According to HSE06 hybrid DFT, GaAlNa4F10 (C2/m) has an energy of mixing from Na2AlF5 and Na2GaF5 in the Immm structure of 0.553 meV/atom.